DFT results

At the SevenNet-l3i5 (machine-learned potential) level, oxygen-site fluorine (F_O) (next to 1 Ga) in GaInSc2O6 (Cm, monoclinic) (on 1 of 18 sublattice sites) shows a substitution energy of -0.4 eV. At the DFT-PBEsol level, Bi substituting for S in Hf2SSe3 (P3m1) (1 in 4) (remark: doubtful: it includes the strain energy of another functional's geometry) shows a substitution energy of 3.2 eV. At the DFT-PBEsol level, zirconium-site titanium (Ti_Zr) in PtZrGe (F-43m, cubic) (on 1 of 8 sublattice sites) shows a substitution energy of 0.5 eV. At the DFT-r2SCAN level, germanium-site tin (Sn_Ge) (site 2 of 2) in GeSi4 (Cm, monoclinic) (on 1 of 6 sublattice sites) shows a substitution energy of 0.6 eV.